Relaxed structures from a DFT study of interstitial Ni in Al4Sb3As (P-43m)

They can include metastable forms and reference structures, such as a clean host or a free molecule. Learned potentials proposed many of the starting structures, and made any amorphous part.

A periodic cell (Al24As6NiSb18), relaxed in HSE06:
49
Lattice="-6.0351 -6.0351 6.0351 -6.0351 6.0351 6.0351 -6.0351 0 -12.0703" pbc="T T T"
Al -7.477 1.446 -7.502
Sb -9.029 -2.944 -6.056
As -6.029 0.021 -6.03
Sb -9.053 3.001 -6.049
Al -10.555 -4.626 -4.624
Al -7.471 -1.416 -4.568
Al -10.613 1.44 -4.594
Al -4.576 1.466 -4.58
Sb -12.041 -3.056 -3.058
Sb -6.04 -3.01 -3.011
Sb -9.06 0.01 -3
Sb -3.022 0 -3.018
Sb -12.076 3.008 -3.035
Al -10.644 -1.469 -1.472
Al -13.533 1.444 -1.476
Al -16.649 -1.446 -1.446
Al -4.588 -1.444 -1.445
Al -7.488 1.464 -1.441
Al -10.663 4.559 -1.44
Sb -9.059 -2.994 0.006
As -12.042 0.023 0.014
As -6.035 0.011 0.005
Sb -9.05 3.036 0.007
Ni -14.227 0.782 0.795
Al -13.535 -1.474 1.444
Al -1.452 -1.447 1.444
Al -7.487 -1.436 1.452
Al -10.601 1.468 1.468
Al -4.583 1.453 1.455
Al -7.479 4.595 1.456
Sb -12.072 -3.01 3.018
Sb -6.049 -3.037 3.002
Sb -9.044 0.007 3.032
Sb -3.022 -0.011 3.019
Sb -6.032 3.022 3.019
Sb -15.072 -0.022 3.095
Al -7.492 -4.593 4.586
Al -4.625 -1.458 4.556
Al -10.622 -1.443 4.585
Al -13.509 1.467 4.615
Al -7.478 1.458 4.591
Sb -9.057 -3.021 6.028
As -12.061 0.007 6.044
As -6.037 -0.007 6.035
Sb -9.052 3.022 6.034
As -6.036 6.034 6.03
Al -7.476 -1.471 7.477
Al -10.606 1.444 7.482
Sb -9.049 -0.016 9.036

A periodic cell (Al24As6NiSb18, charge -1, net moment 1 μB), relaxed in HSE06 with forces of up to 0.10 eV/Å left:
49
Lattice="-6.0351 -6.0351 6.0351 -6.0351 6.0351 6.0351 -6.0351 0 -12.0703" pbc="T T T"
Al -7.476 1.4 -7.544
Sb -9.065 2.883 -6.056
Sb -9.038 -2.964 -6.05
As -6.024 0.004 -6.045
Al -10.622 -4.634 -4.631
Al -7.481 -1.421 -4.578
Al -10.663 1.391 -4.593
Al -4.586 1.447 -4.58
Sb -3.009 -0.045 -3.064
Sb -12.051 -3.035 -3.039
Sb -6.04 -3.011 -3.021
Sb -9.075 -0.006 -2.992
Sb -12.068 3.016 -3.033
Al -4.577 -1.448 -1.452
Al -13.579 1.423 -1.538
Al -10.672 -1.453 -1.44
Al -7.488 1.454 -1.445
Al -10.631 4.558 -1.444
Al -16.004 -0.781 -0.785
Sb -9.072 -3.007 0.002
As -12.1 0.02 0.018
As -6.04 -0.007 -0.007
As -0.111 0.038 0.025
Sb -9.038 3.028 0.014
Ni -14.496 0.56 0.575
Al -13.589 -1.544 1.423
Al -7.498 -1.441 1.443
Al -10.617 1.455 1.448
Al -4.69 1.499 1.5
Al -7.391 4.472 1.525
Sb -12.065 -3.01 3.027
Sb -6.047 -3.036 2.993
Sb -9.047 0.015 3.025
Sb -3.055 -0.014 2.974
Sb -15.077 -0.01 3.074
Sb -5.798 3.18 3.182
Al -7.532 -4.588 4.545
Al -7.398 1.526 4.47
Al -4.614 -1.451 4.559
Al -10.615 -1.442 4.592
Al -13.509 1.46 4.606
Sb -9.094 -3.06 6.026
As -12.098 -0.026 6.04
As -6.074 -0.013 5.996
Sb -9.041 2.984 5.984
Al -7.478 -1.509 7.429
Al -10.643 1.449 7.427
Al -7.52 4.553 7.473
Sb -9.054 -0.02 8.921

A periodic cell (Al24As6NiSb18, charge -2), relaxed in HSE06:
49
Lattice="-6.0351 -6.0351 6.0351 -6.0351 6.0351 6.0351 -6.0351 0 -12.0703" pbc="T T T"
Al -7.472 1.392 -7.553
As -6 0.02 -6.051
Sb -9.109 2.839 -6.098
Sb -9.003 -2.918 -6.014
Al -10.583 -4.678 -4.676
Al -7.47 -1.364 -4.568
Al -10.672 1.381 -4.582
Al -4.591 1.467 -4.573
Sb -12.031 -3.056 -3.06
Sb -3.013 -0.043 -3.07
Sb -6.048 -3.008 -3.027
Sb -9.081 0.002 -2.964
Sb -12.098 2.99 -3.01
Al -4.577 -1.458 -1.462
Al -13.642 1.37 -1.505
Al -10.631 4.567 -1.464
Al -10.697 -1.442 -1.429
Al -7.484 1.468 -1.443
Al -15.907 -0.716 -0.717
Sb -9.074 -2.985 0.015
As -12.079 0.044 0.045
As -6.04 -0.015 -0.015
As -0.114 0.004 -0.002
Sb -9.038 3.042 0.011
Ni -14.484 0.587 0.588
Al -13.682 -1.505 1.356
Al -7.488 -1.441 1.46
Al -10.597 1.461 1.452
Al -4.69 1.489 1.487
Al -7.389 4.467 1.522
Sb -12.117 -2.984 2.987
Sb -6.03 -3.044 3.006
Sb -9.048 0.009 3.039
Sb -3.05 -0.023 2.96
Sb -15.061 0.021 3.115
Sb -5.8 3.161 3.169
Al -7.531 -4.604 4.549
Al -7.394 1.516 4.472
Al -10.643 -1.459 4.576
Al -4.587 -1.449 4.578
Al -13.507 1.475 4.637
Sb -9.103 -3.066 6.006
As -12.093 -0.023 6.048
As -6.075 -0.023 6
Sb -9.039 2.981 5.98
Al -7.476 -1.525 7.419
Al -10.629 1.438 7.427
Al -7.508 4.546 7.467
Sb -9.073 -0.068 8.893

A periodic cell (Al24As6NiSb18, charge +4), relaxed in HSE06:
49
Lattice="-6.0351 -6.0351 6.0351 -6.0351 6.0351 6.0351 -6.0351 0 -12.0703" pbc="T T T"
Sb -9.025 -0.007 -9.028
Al -10.623 4.579 -7.479
Al -7.492 1.445 -7.435
As -6.016 0.017 -6.051
Sb -9.092 -3.047 -5.971
Sb -9.06 3.022 -5.994
Al -10.747 -4.663 -4.676
Al -13.496 -1.392 -4.604
Al -7.435 -1.395 -4.645
Al -10.67 1.43 -4.612
Al -4.615 1.452 -4.594
Sb -3.041 -0.012 -3.06
Sb -12.021 -3.041 -3.012
Ni -9.05 -3.037 -3.03
Sb -6.083 -3.037 -3.024
Sb -9.059 -0.071 -3.014
Sb -15.064 -0.009 -2.978
Sb -12.067 3.029 -3.019
Al -10.675 -1.396 -1.377
Al -4.604 -1.387 -1.422
Al -7.436 1.43 -1.417
Al -13.491 1.452 -1.438
Al -10.643 4.609 -1.448
Sb -9.013 -3.051 -0.066
As -12.09 0.017 0.025
As -6.006 0.027 0.024
Sb -9.044 3.025 -0.037
Al -10.608 1.447 1.41
Al -7.47 4.578 1.445
Al -13.498 -1.428 1.456
Al -7.429 -1.395 1.451
Al -4.564 1.459 1.477
Sb -12.07 -3.008 3.024
Sb -6.033 -3.048 3.02
Sb -9.074 -0.009 2.996
Sb -15.084 0.119 3.02
Sb -6.033 3.002 3.02
Al -7.515 -4.598 4.568
Al -10.58 -1.477 4.598
Al -4.642 -1.39 4.588
Al -7.504 1.46 4.564
Al -13.383 1.37 4.682
As -6.065 0.028 6.017
Sb -9.094 3.002 6.003
As -6.103 5.973 5.983
Sb -9.009 -3.038 6.069
As -11.99 -0.061 6.09
Al -10.584 1.443 7.509
Al -7.516 4.562 7.476

A periodic cell (Al24As6NiSb18, charge +2, net moment 2 μB), relaxed in DD-RSH-CAM with forces of up to 0.12 eV/Å left:
49
Lattice="-6.0351 -6.0351 6.0351 -6.0351 6.0351 6.0351 -6.0351 0 -12.0703" pbc="T T T"
Sb -9.048 -0.012 -9.039
Al -7.508 1.444 -7.467
As -6.005 0.03 -6.065
Sb -9.073 -3.019 -6.017
Sb -9.058 3.021 -6.013
Al -10.706 -4.655 -4.65
Al -7.429 -1.402 -4.639
Al -10.649 1.437 -4.607
Al -4.591 1.448 -4.573
Sb -12.065 -3.016 -3.016
Ni -9.045 -3.031 -3.026
Sb -6.037 -3.018 -3.013
Sb -15.08 -0.005 -2.997
Sb -9.052 -0.016 -3.014
Sb -3.021 -0.005 -3.034
Sb -12.067 3.02 -3.024
Sb -6.036 3.02 -3.007
Al -13.51 1.448 -1.457
Al -10.673 -1.402 -1.391
Al -4.581 -1.416 -1.429
Al -7.453 1.437 -1.424
Al -10.627 4.574 -1.447
Sb -9.03 -3.016 -0.016
As -12.098 0.029 0.034
As -6.01 0.017 0.016
Sb -9.045 3.021 -0.018
Al -10.595 1.444 1.435
Al -13.51 -1.462 1.452
Al -7.444 -1.419 1.451
Al -4.569 1.46 1.476
Al -7.484 4.564 1.461
Sb -6.035 -3.024 3.02
Sb -15.086 0.027 3.019
Sb -9.056 -0.011 3.007
Sb -6.034 3.014 3.02
Al -7.507 -4.575 4.574
Al -10.587 -1.473 4.591
Al -4.624 -1.418 4.589
Al -7.499 1.46 4.564
Al -4.582 4.565 4.578
Al -13.433 1.38 4.656
As -6.059 0.018 6.024
Sb -9.066 3.011 6.015
As -6.086 5.986 5.993
Sb -9.037 -3.024 6.061
As -12.016 -0.049 6.081
Al -7.485 -1.417 7.468
Al -10.596 1.46 7.502
Al -7.514 4.562 7.484

A periodic cell (Al24As6NiSb18, charge +1, net moment 1 μB), relaxed in DD-RSH-CAM with forces of up to 0.11 eV/Å left:
49
Lattice="-6.0351 -6.0351 6.0351 -6.0351 6.0351 6.0351 -6.0351 0 -12.0703" pbc="T T T"
Sb -9.059 -0.014 -9.039
Al -7.517 1.438 -7.462
Sb -9.065 -3.019 -6.014
As -6.027 0.008 -6.046
Sb -9.068 3.019 -6.015
Al -10.678 -4.61 -4.594
Al -7.443 -1.441 -4.591
Al -10.645 1.44 -4.589
Al -4.588 1.446 -4.59
Sb -12.112 -3.02 -3.011
Ni -9.043 -3.027 -3.024
Sb -15.093 0.005 -2.997
Sb -9.052 -0.008 -3.016
Sb -3.01 0.005 -3.034
Sb -12.071 3.018 -3.008
Al -10.658 -1.441 -1.439
Al -4.562 -1.426 -1.439
Al -13.514 1.445 -1.44
Al -7.458 1.439 -1.442
Al -10.622 4.581 -1.441
Sb -9.037 -3.019 -0.018
As -12.076 0.008 0.015
As -6.015 0.007 0.004
As -0.029 -0.017 -0.009
Sb -9.035 3.019 -0.016
Al -13.515 -1.455 1.446
Al -7.456 -1.436 1.44
Al -10.586 1.437 1.43
Al -7.478 4.579 1.449
Al -4.578 1.453 1.468
Sb -12.067 -3.017 3.013
Sb -6.034 -3.02 3.02
Sb -15.086 0.012 3.019
Sb -9.044 -0.013 3.007
Sb -12.026 3.014 3.016
Sb -6.034 3.02 3.02
Al -7.495 -4.577 4.582
Al -10.604 -1.463 4.582
Al -4.611 -1.435 4.6
Al -13.459 1.424 4.601
Al -7.49 1.453 4.572
Al -4.59 4.579 4.59
Sb -9.052 -3.022 6.048
As -12.039 -0.018 6.049
As -6.054 0.008 6.036
Sb -9.051 3.014 6.027
Al -7.506 -1.426 7.479
Al -10.608 1.459 7.493
Al -7.498 4.572 7.492

A periodic cell (Al24As6NiSb18, charge -1, net moment 1 μB), relaxed in DD-RSH-CAM with forces of up to 0.17 eV/Å left:
49
Lattice="-6.0351 -6.0351 6.0351 -6.0351 6.0351 6.0351 -6.0351 0 -12.0703" pbc="T T T"
Al -7.478 1.392 -7.542
Sb -9.066 -2.894 -6.08
Sb -9.069 2.871 -6.066
As -6.028 0.002 -6.046
Al -10.651 -4.625 -4.63
Al -7.49 -1.402 -4.581
Al -10.658 1.384 -4.603
Al -4.58 1.429 -4.58
Sb -3.013 -0.052 -3.056
Sb -12.051 3.04 -3.051
Sb -12.068 -3.021 -3.039
Sb -6.058 -3.027 -3.032
Sb -9.076 -0.001 -2.994
Sb -6.013 3.001 -2.999
Al -13.57 1.443 -1.577
Al -10.636 -1.482 -1.464
Al -4.592 -1.451 -1.458
Al -7.482 1.439 -1.442
Al -10.643 4.529 -1.396
Al -15.985 -0.762 -0.767
Sb -9.071 -3.021 0.007
As -12.057 -0.008 -0.007
As -6.044 -0.014 -0.001
As -0.12 0.034 0.009
Sb -9.021 3.002 0.035
Ni -14.416 0.65 0.656
Al -13.587 -1.575 1.442
Al -7.5 -1.452 1.441
Al -10.608 1.436 1.455
Al -4.684 1.497 1.486
Al -7.389 4.477 1.527
Sb -6.05 -3.035 2.993
Sb -9.037 0.008 3.023
Sb -3.042 -0.013 2.956
Sb -15.106 -0.027 3.137
Sb -5.804 3.166 3.174
Al -7.539 -4.589 4.547
Al -4.644 -1.396 4.527
Al -7.408 1.527 4.474
Al -10.614 -1.44 4.591
Al -13.509 1.449 4.626
Sb -9.096 -3.054 6.013
As -12.09 -0.028 6.044
As -6.089 -0.006 6.001
Sb -9.057 2.988 5.976
Al -7.494 -1.496 7.424
Al -10.638 1.448 7.427
Al -7.524 4.56 7.449
Sb -9.065 -0.027 8.916

A periodic cell (Al24As6NiSb18, charge -2), relaxed in DD-RSH-CAM:
49
Lattice="-6.0351 -6.0351 6.0351 -6.0351 6.0351 6.0351 -6.0351 0 -12.0703" pbc="T T T"
Al -7.472 1.391 -7.553
Sb -9.111 2.842 -6.101
Sb -9.013 -2.92 -6.023
As -6.004 0.019 -6.05
Al -10.58 -4.678 -4.675
Al -7.473 -1.368 -4.573
Al -10.672 1.381 -4.583
Al -4.592 1.465 -4.572
Sb -12.03 -3.056 -3.06
Sb -3.01 -0.047 -3.072
Sb -6.047 -3.007 -3.029
Sb -9.079 0.002 -2.967
Sb -12.099 2.991 -3.011
Al -4.577 -1.457 -1.46
Al -13.641 1.371 -1.503
Al -10.635 4.564 -1.457
Al -10.692 -1.444 -1.432
Al -7.482 1.467 -1.442
Al -15.902 -0.707 -0.708
Sb -9.072 -2.99 0.014
As -12.082 0.036 0.038
As -6.039 -0.015 -0.013
As -0.112 0.006 -0.002
Sb -9.038 3.039 0.014
Ni -14.473 0.597 0.598
Al -13.681 -1.502 1.358
Al -10.602 1.456 1.449
Al -7.488 -1.443 1.46
Al -4.695 1.492 1.489
Al -7.384 4.461 1.524
Sb -12.118 -2.984 2.986
Sb -6.029 -3.043 3.008
Sb -9.049 0.009 3.038
Sb -3.05 -0.02 2.955
Sb -15.069 0.013 3.113
Sb -5.784 3.173 3.182
Al -7.531 -4.605 4.549
Al -7.39 1.519 4.468
Al -10.645 -1.459 4.577
Al -4.59 -1.438 4.576
Al -13.507 1.471 4.632
Sb -9.105 -3.067 6.007
As -12.096 -0.025 6.048
As -6.079 -0.019 6
Sb -9.037 2.978 5.979
Al -7.477 -1.525 7.419
Al -10.632 1.438 7.426
Al -7.507 4.546 7.464
Sb -9.077 -0.071 8.896

A periodic cell (Al24As6NiSb18, charge +4), relaxed in DD-RSH-CAM:
49
Lattice="-6.0351 -6.0351 6.0351 -6.0351 6.0351 6.0351 -6.0351 0 -12.0703" pbc="T T T"
Al -7.501 1.445 -7.478
As -6.023 0.031 -6.056
Sb -9.078 -3.03 -5.995
Sb -9.046 3.001 -6.007
Al -10.731 -4.654 -4.663
Al -7.426 -1.39 -4.628
Al -10.649 1.417 -4.605
Al -4.591 1.47 -4.606
Sb -3.04 0.004 -3.05
Sb -12.06 -3.022 -3.017
Ni -9.05 -3.038 -3.026
Sb -15.069 -0.006 -2.989
Sb -9.067 -0.041 -3.02
Sb -12.062 2.993 -3.01
Sb -6.043 3.002 -3.018
Al -10.633 4.637 -1.454
Al -10.668 -1.397 -1.381
Al -4.593 -1.391 -1.423
Al -7.44 1.416 -1.428
Al -13.518 1.451 -1.433
Sb -9.009 -3.024 -0.03
As -12.086 0.023 0.025
As -6.006 0.016 0.024
Sb -9.046 2.992 -0.037
Al -7.445 -1.407 1.439
Al -10.612 1.45 1.436
Al -13.512 -1.41 1.451
Al -1.462 -1.44 1.459
Al -4.562 1.461 1.465
Al -7.472 4.598 1.458
Sb -6.039 -3.047 3.025
Sb -9.063 -0.016 3.002
Sb -3.033 -0.019 3.027
Sb -15.079 0.068 3.022
Sb -12.077 3.004 3.036
Sb -6.025 2.989 3.014
Al -7.504 -4.585 4.584
Al -10.585 -1.463 4.592
Al -4.629 -1.402 4.602
Al -7.485 1.446 4.567
Al -13.413 1.378 4.671
As -6.066 0.009 6.029
Sb -9.061 2.986 6.02
As -6.083 5.979 5.986
Sb -9.034 -3.04 6.055
As -12.009 -0.058 6.076
Al -7.491 -1.406 7.465
Al -10.609 1.445 7.499
Al -10.616 -1.447 10.613

A periodic cell (Al24As6NiSb18), relaxed in DD-RSH-CAM with forces of up to 0.13 eV/Å left:
49
Lattice="-6.0351 -6.0351 6.0351 -6.0351 6.0351 6.0351 -6.0351 0 -12.0703" pbc="T T T"
Al -7.476 1.446 -7.501
Sb -9.029 -2.944 -6.056
As -6.029 0.021 -6.03
Sb -9.053 3.001 -6.049
Al -10.556 -4.626 -4.625
Al -7.47 -1.415 -4.569
Al -10.614 1.439 -4.595
Al -4.577 1.465 -4.581
Sb -12.041 -3.056 -3.058
Sb -6.04 -3.01 -3.011
Sb -9.06 0.01 -3
Sb -3.022 0 -3.018
Sb -12.076 3.008 -3.035
Al -10.645 -1.469 -1.471
Al -13.532 1.444 -1.475
Al -16.649 -1.445 -1.445
Al -4.589 -1.443 -1.444
Al -7.487 1.463 -1.441
Al -10.663 4.56 -1.439
Sb -9.059 -2.994 0.006
As -12.042 0.023 0.014
As -6.035 0.011 0.005
Sb -9.05 3.036 0.007
Ni -14.227 0.782 0.795
Al -13.534 -1.473 1.443
Al -1.451 -1.447 1.443
Al -7.486 -1.435 1.451
Al -10.602 1.468 1.467
Al -4.584 1.453 1.454
Al -7.478 4.595 1.455
Sb -12.072 -3.01 3.018
Sb -6.049 -3.037 3.002
Sb -9.044 0.007 3.032
Sb -3.022 -0.011 3.019
Sb -6.032 3.022 3.019
Sb -15.072 -0.023 3.095
Al -7.491 -4.594 4.586
Al -4.626 -1.457 4.557
Al -10.623 -1.443 4.586
Al -13.508 1.466 4.616
Al -7.477 1.457 4.592
Sb -9.057 -3.021 6.028
As -12.061 0.007 6.044
As -6.037 -0.007 6.035
Sb -9.052 3.022 6.034
As -6.036 6.034 6.03
Al -7.475 -1.47 7.476
Al -10.607 1.444 7.481
Sb -9.049 -0.016 9.036

A periodic cell (Al24As6NiSb18), relaxed in DD-RSH-CAM with forces of up to 0.10 eV/Å left:
49
Lattice="-6.0351 -6.0351 6.0351 -6.0351 6.0351 6.0351 -6.0351 0 -12.0703" pbc="T T T"
Al -7.483 1.436 -7.491
Sb -9.077 -2.901 -6.091
As -6.036 0.02 -6.027
Sb -9.044 3.005 -6.035
Al -10.635 -4.585 -4.58
Al -7.487 -1.409 -4.583
Al -10.608 1.424 -4.604
Al -4.558 1.44 -4.581
Sb -12.045 3.047 -3.065
Sb -12.081 -3.011 -3.026
Sb -9.055 0.01 -3.005
Sb -3.012 -0.019 -3.013
Sb -5.991 2.981 -2.983
Al -10.597 -1.493 -1.482
Al -4.6 -1.458 -1.452
Al -13.498 1.478 -1.539
Al -16.621 -1.411 -1.419
Al -7.48 1.447 -1.43
Al -10.674 4.541 -1.39
Sb -9.045 -3.023 0.003
As -12.013 -0.01 -0.011
As -6.037 -0.004 0.008
Sb -9.033 3.018 0.018
Ni -14.286 0.736 0.737
Al -7.489 -1.452 1.448
Al -1.456 -1.429 1.427
Al -4.594 1.462 1.445
Al -13.497 -1.535 1.49
Al -10.584 1.454 1.469
Al -7.46 4.575 1.467
Sb -6.055 -3.028 3.005
Sb -9.041 -0.005 3.032
Sb -3.017 0.007 3.002
Sb -12.084 3.011 2.996
Sb -6.007 3.029 3.041
Sb -15.103 -0.043 3.127
Al -4.659 -1.387 4.526
Al -7.495 -4.585 4.586
Al -10.61 -1.45 4.601
Al -13.489 1.459 4.617
Al -7.488 1.472 4.581
As -6.034 -6.02 6.034
Sb -9.051 -3.018 6.036
As -12.059 -0.004 6.048
As -6.058 0.014 6.035
Sb -9.059 3.027 6.027
Al -7.487 -1.442 7.476
Al -10.62 1.463 7.475
Sb -9.053 0.007 9.034
